First-principles data

| Compound | System | Theory | Remark | Electronic energy ΔE of the prereaction complex referenced to the free reactants [kJ mol⁻¹] | Electronic energy of the first transition state (Ge–F bond formation with 2 hydrogen transfers) with respect to the isolated reactants [kJ mol⁻¹] | Electronic energy ΔE of the first intermediate (an adduct) with the separated reactants as zero [kJ mol⁻¹] | Electronic energy of the second transition state (2 hydrogen transfers) with respect to the isolated reactants [kJ mol⁻¹] | INT2 (adduct) electronic energy relative to infinitely separated reactants [kJ mol⁻¹] | Electronic energy of the third saddle point (Ge-O breaking) relative to the separated-reactant limit [kJ mol⁻¹] |
|---|---|---|---|---|---|---|---|---|---|
| the aqueous cleavage of the Ge-O bond of Ge(OH)3-OGeH3 (a cluster model of GeO2) by HF with H3O⁺ | 3 further explicit waters, etchant at 1 mol/L, its parts already together, associative path | ωB97M-V/SMD//B3LYP-D4 | this method missed its lab check | -52.5 | -33.7 | -78.7 | -59.6 | -81.8 | -52.8 |